First-principles data

r2SCAN gives C substituting for B in YNi4B [P6/mmm] (16.7% C) a D(E) averaged from about 0.4 eV below to about 0.4 eV above E$_F$ of 0.558 states/eV per atom.